| compound | symmetry | case | theory | remark | result |
|---|---|---|---|---|---|
| TiSi | Pnma | S migration by the interstitial mechanism, at the highest saddle for diffusion in three dimensions, S next to 2 Si and 3 Ti | r²SCAN | rough, from a coarse k-mesh | relaxation volume 23.7 Å³ |
| zinc-blende indium monophosphide | #216 | Sn–vacancy complex (Sn_In–V_In), charge-state-specific ground-state geometry | HSE06 | - | relaxation volume (charge -1, Fermi level at the valence band top) -15.6 Å³; relaxation volume (charge -1, Fermi level at the conduction band bottom) -29.8 Å³; slope of the formation energy with tensile biaxial strain in the (001) plane (charge -1, Fermi level at the valence band top, minimum over orientations) 45 meV/%; slope of the formation energy with tensile biaxial strain in the (001) plane (charge -1, Fermi level at the valence band top, maximum over orientations) 71 meV/%; slope of the formation energy with tensile strain under uniaxial stress along [110] (charge -1, Fermi level at the valence band top, minimum over orientations) 19 meV/%; slope of the formation energy with tensile strain under uniaxial stress along [110] (charge -1, Fermi level at the valence band top, maximum over orientations) 48 meV/% |
| bixbyite In2O3 | Ia-3 | Ge on In's site next to N on O's site, in its lowest form at each charge | DD-r2SCAN | not checked against measurements | relaxation volume (charge 0) -8.8 Å³; slope of the formation energy with tensile biaxial strain in the (001) plane (charge 0, minimum over orientations) 99 meV/%; slope of the formation energy with tensile biaxial strain in the (001) plane (charge 0, maximum over orientations) 105 meV/%; slope of the formation energy with tensile strain under uniaxial stress along [110] (charge 0, minimum over orientations) 17 meV/%; slope of the formation energy with tensile strain under uniaxial stress along [110] (charge 0, maximum over orientations) 51 meV/% |
| wurtzite ZnO | P63mc | Ag on Zn's site next to N on O's site, in its lowest form at each charge | r²SCAN | not checked against measurements | relaxation volume (charge 0) 6.6 Å³; slope of the formation energy with tensile biaxial strain in the (001) plane (charge 0) -76 meV/%; slope of the formation energy with tensile strain under uniaxial stress along [100] (charge 0, minimum over orientations) -27 meV/%; slope of the formation energy with tensile strain under uniaxial stress along [100] (charge 0, maximum over orientations) -16 meV/% |
| 4H-carborundum | - | C–C complex (C_Si–C_Si), charge-state-specific ground-state geometry | HSE06 | not checked against measurements | relaxation volume (charge +2, Fermi level at the valence band top) -15.2 Å³; relaxation volume (charge +2, Fermi level at the conduction band bottom) -14.4 Å³; slope of the formation energy with tensile biaxial strain in the (001) plane (charge +2, Fermi level at the valence band top) 297 meV/%; slope of the formation energy with tensile strain under uniaxial stress along [100] (charge +2, Fermi level at the valence band top, minimum over orientations) 20 meV/%; slope of the formation energy with tensile strain under uniaxial stress along [100] (charge +2, Fermi level at the valence band top, maximum over orientations) 195 meV/% |
| elemental silicon-I | - | S–Zn complex (S_Si–Zn_Si), charge-state-specific ground-state geometry | r²SCAN | - | relaxation volume (charge +1, Fermi level at the valence band top) 1.1 Å³; relaxation volume (charge +1, Fermi level at the conduction band bottom) -1.8 Å³; slope of the formation energy with tensile biaxial strain in the (001) plane (charge +1, Fermi level at the valence band top, minimum over orientations) -42 meV/%; slope of the formation energy with tensile biaxial strain in the (001) plane (charge +1, Fermi level at the valence band top, maximum over orientations) 9 meV/%; slope of the formation energy with tensile strain under uniaxial stress along [110] (charge +1, Fermi level at the valence band top, minimum over orientations) -33 meV/%; slope of the formation energy with tensile strain under uniaxial stress along [110] (charge +1, Fermi level at the valence band top, maximum over orientations) 31 meV/% |
| wurtzite gallium mononitride | #186 | As–Zn complex (As_N–Zn_Ga), charge-state-specific ground-state geometry | HSE06 | not checked against measurements | relaxation volume (charge 0) 17.2 Å³; slope of the formation energy with tensile biaxial strain in the (001) plane (charge 0) -285 meV/%; slope of the formation energy with tensile strain under uniaxial stress along [100] (charge 0, minimum over orientations) -137 meV/%; slope of the formation energy with tensile strain under uniaxial stress along [100] (charge 0, maximum over orientations) -76 meV/% |
| cubic zirconium(III) nitride | - | In–vacancy complex (In_Zr–V_Zr), at the lowest point of the migration energy curve | RPBE | a rival form or path lies close; not checked against measurements | relaxation volume -0.9 Å³ |
| CuAu-I ordered InGaAs2 | P-4m2 | C on As's site next to Sn on In's site, an ordered alloy, in its lowest form at each charge | DD-r2SCAN | not checked against measurements | relaxation volume (charge 0) -28.9 Å³; slope of the formation energy with tensile biaxial strain in the (001) plane (charge 0) 112 meV/%; slope of the formation energy with tensile strain under uniaxial stress along [100] of the tetragonal cell (charge 0, minimum over orientations) 46 meV/%; slope of the formation energy with tensile strain under uniaxial stress along [100] of the tetragonal cell (charge 0, maximum over orientations) 64 meV/% |
| cubic zinc(II) sulfide | - | Cr interstitial, at the lowest point of the migration energy curve | r²SCAN | not checked against measurements | relaxation volume (charge +1, Fermi level at the valence band top) 16.6 Å³; relaxation volume (charge +1, Fermi level at the conduction band bottom) 26.0 Å³ |
| CaF2 | Fm-3m | interstitial Si, in the lowest form on its migration path | HSE06 | a rival form or path lies close; not checked against measurements | relaxation volume (charge 0) 33.8 Å³ |
| α-quartz SiO2 | P3221 | P on Si's site next to Zr on Si's site, in its lowest form at each charge | r²SCAN | not checked against measurements | relaxation volume (charge +1, Fermi level at the valence band top) 12.9 Å³; relaxation volume (charge +1, Fermi level at the conduction band bottom) 27.9 Å³; slope of the formation energy with tensile biaxial strain in the (001) plane (charge +1, Fermi level at the valence band top) -49 meV/%; slope of the formation energy with tensile strain under uniaxial stress along [100] (charge +1, Fermi level at the valence band top, minimum over orientations) -60 meV/%; slope of the formation energy with tensile strain under uniaxial stress along [100] (charge +1, Fermi level at the valence band top, maximum over orientations) 52 meV/% |